Task: estimate the DFT-HSE06 result for an O vacancy near the interface of SiO2 on Si(001) (1.3 Å into the amorphous SiO2 from interface 1, total charge 0, reaction: Si-Si + HF → Si-F + H-Si) (remark: one path at one site in one model; not checked against measurements).
Answer: energy of the initial state relative to the neutral site alone and HF in the gas 0.17 eV, energy of the transition state relative to the neutral site alone and HF in the gas 1.70 eV and energy of the final state relative to the neutral site alone and HF in the gas -1.27 eV

Q: What does r²SCAN+rVV10 give for an O vacancy near the amorphous SiO2/β-Ga2O3(-201) interface (5.1 Å into the amorphous SiO2 from interface 1, total charge 0, reaction: Si-Si + HF → Si-F + H-Si) (remark: one path at one site in one model; an end point may not be fully relaxed; not checked against measurements)?
A: The energy of the initial state relative to the neutral site alone and HF in the gas is -0.15 eV, the energy of the transition state relative to the neutral site alone and HF in the gas is 1.18 eV and the energy of the final state relative to the neutral site alone and HF in the gas is -1.78 eV.